DFT results

Mg2FeTaO6 in R3, #146, point defect Cl_O (site 1 of 2), 4.17% Cl-doped / HISS (remark: not the ground state; doubtful) / calculated width of the largest electronic gap close to EF: 1.955 eV
Mg3Zn4Se7 in R3m, #160, point defect As_Se (site 7 of 7), 1-in-21 replacement / HSE / calculated width of the largest electronic gap close to EF: 0.988 eV / calculated electronic gap between occupied and empty levels: 0.782 eV / net magnetic moment of the simulation cell (spin only): 1 μB / maximum local spin moment: 0.432 μB